First-principles data

| compound | case | functional | remark | ΔE, separated reactants → adsorbed products [eV] | reaction energy from the separated reactants to the separated products [eV] |
|---|---|---|---|---|---|
| amorphous SiO2 with 4.1×10¹⁴ OH/cm² | reaction [C4H9O3P]H* + HfCp(NMe2)3 → [C4H9O3P]Hf(C5H5)(NMe2)2* + HNMe2 (HfCp(NMe2)3 = (cyclopentadienyl)tris(dimethylamido)hafnium) at a full inhibitor layer of butylphosphonic acid (bound by BuPO3H2 + OH* → PC4H10O3* + H2O; 3.4 per nm²), less one molecule per cell,, 1.45 nm² supercell | HSE06-D3(BJ)//r²SCAN+rVV10 | not checked against measurements; one patch of a glass that a learned potential made; the slab has a lower form | -1.74 | -1.29 |